Computed values

Within r²SCAN ΔSCF on r²SCAN+rVV10 geometries, a Ta atom (in C8H24N4Ta; bonded to 4 N, and to 2 O of the surface) of the adsorbed product of the step Ta(NMe2)5 → Ta(NMe2)4* + NMe2* on pristine ($\bar{1}$11) facet of m-HfO$_2$ (coverage = 0.76/nm2) (remark: not checked against measurements; the product may have lower forms; less sure for a transition metal in a compound) is found to have an initial-state part of the Ta 4f7/2 shift (relative to Ta bonded to 5 N in gaseous Ta(NMe2)5) of 2.31 eV.